lead zirconium titanium oxide (Pb8Zr5Ti3O24) [#6]
functional: DFT (r2SCAN)
effective mass of electrons along the crystallographic a axis: 2.3 m_e
b-axis electron effective mass: 3.1 m_e

Tl5CmS4 [#12]
functional: r²SCAN+rVV10
b-axis electron effective mass: 0.28 m_e
electron effective mass at 16° from the normal to the ab plane: 0.30 m_e
electron effective mass at 16° from the a axis: 2.0 m_e

iridium bismuth arsenide (IrBiAs) [#14]
functional: DFT (r2SCAN)
b-axis electron effective mass: 0.17 m_e
effective electron mass at 10° to the [10−1] direction: 0.43 m_e
effective electron mass at 10° to the [101] direction: 1.1 m_e

Sc3Np(BO3)4 [#5]
functional: DFT (r2SCAN)
conduction-band effective mass at 2° from the c axis: 22 m_e

C10H10N8 [#14]
functional: r²SCAN+rVV10
b-axis electron effective mass: 0.57 m_e
electron effective mass at 6° from the normal to the ab plane: 1.9 m_e
electron effective mass at 6° from the a axis: 6.1 m_e

CdGaSbTe [R3m]
functional: r²SCAN+rVV10
ab-plane effective electron mass: 0.032 m_e
electron mass parallel to the c-axis: 0.075 m_e

SrZr4(AsO4)6 [#148]
functional: DFT (r2SCAN)
ab-plane effective electron mass: 2.6 m_e
electron mass parallel to the c-axis: 29 m_e

magnesium niobium molybdenum oxide (MgNbMoO6) [#102]
functional: r²SCAN+U
ab-plane effective electron mass: 2.7 m_e
electron mass parallel to the c-axis: 1.6 m_e